Calculated properties

formula, case, theory, remark, "monolayer thickness d between the uppermost atoms of the uncoated substrate and of the molecules, neglecting H [Å]"
pristine (-111) facet of monoclinic-phase ZrO2, "ordered monolayer of the sulfonic acid C4H10O3S (R-SO3H → RSO3* + H*, R = butyl, H* on a surface anion), 4.51 molecules per nm², 2 per cell", rev-vdW-DF2, this kind of calculation missed its lab check, 7.1
bare Au(111) substrate, "ordered monolayer of the alcohol C18H38O (R-OH → RO* + ½ H2, R = octadecyl), 5.49 molecules per nm², 2 per cell", rev-vdW-DF2, this kind of calculation missed its lab check; without the herringbone reconstruction, 22.9
uncoated GaN(10-10) substrate, "ordered monolayer of the carboxylic acid C12H22O2 (R-COOH → RCOO* + H*, R = undec-10-enyl, H* on a surface anion), 4.06 molecules per nm², 2 per cell", rev-vdW-DF2, this kind of calculation missed its lab check, 12.6
uncoated RuAl(110) substrate, "ordered monolayer of the thiol C2H6S (R-SH → RS* + ½ H2, R = ethyl), 3.99 molecules per nm², 1 per cell", rev-vdW-DF2, this kind of calculation missed its lab check; r2SCAN+rVV10's magnetism here may be an artefact, 3.9